First-principles data

At the MACE-MPA-0 (machine-learned potential) level, GaCuSeTe (Cc) shows a lowest optical phonon at the zone centre (negative if imaginary) of 60.99 cm⁻¹.
At the PBE level, Mo2WTa (Fm-3m) shows a lowest optical phonon at the zone centre (negative if imaginary) of 161.1 cm⁻¹.
At the PET-MAD-S 1.6+D3(BJ) (machine-learned potential) level, ordered Hf0.75Zr0.25S1.25Se0.75 (Pm) shows a lowest optical phonon at the zone centre (negative if imaginary) of 50.10 cm⁻¹.
According to MACE-MPA-0 (machine-learned potential), NiPdSi2 (Pmn21) has a lowest optical phonon at the zone centre (negative if imaginary) of 99.14 cm⁻¹.
At the MACE-MPA-0 (machine-learned potential) level, WZrSi (Ima2) shows a lowest optical phonon at the zone centre (negative if imaginary) of 75.82 cm⁻¹.
According to MEAM (force field), Co2FeMn (P4mm) has a lowest optical phonon at the zone centre (negative if imaginary) of 123.3 cm⁻¹.
At the SevenNet-l3i5 (machine-learned potential) level, Cd3SSeTe (Cm) shows a lowest optical phonon at the zone centre (negative if imaginary) of 37.63 cm⁻¹.
At the PBEsol level, ordered Ba0.5Sr0.5F2 (R-3m) shows a lowest optical phonon at the zone centre (negative if imaginary) of 80.75 cm⁻¹.